First-principles data

PBEsol, harmonic predicts that cubic lithium zinc antimonide (element: Sb) has a PBEsol frequency of the lowest zone-center optical mode (imaginary given as negative) of 154 1/cm, an ω<sub>max</sub>(Γ) (PBEsol, no NAC) of 292 1/cm, a minimum phonon wavenumber over wave vectors that double the unit cell (DFT-PBEsol, negative when imaginary) of 36 1/cm, a PBEsol minimum phonon frequency ω<sub>min</sub> (negative if imaginary, otherwise set to 0) of 0 1/cm, a maximum phonon frequency (PBEsol) of 330 1/cm and an average phonon wavenumber in GGA-PBEsol of 173 1/cm.

PBEsol, harmonic predicts that RuNbSb (space group F-43m) (element: Sb) has a PBEsol frequency of the lowest zone-center optical mode (imaginary given as negative) of 189 1/cm, an ω<sub>max</sub>(Γ) (PBEsol, no NAC) of 233 1/cm, a minimum phonon wavenumber over wave vectors that double the unit cell (DFT-PBEsol, negative when imaginary) of 106 1/cm, a PBEsol minimum phonon frequency ω<sub>min</sub> (negative if imaginary, otherwise set to 0) of 0 1/cm, a maximum phonon frequency (PBEsol) of 294 1/cm and an average phonon wavenumber in GGA-PBEsol of 182 1/cm.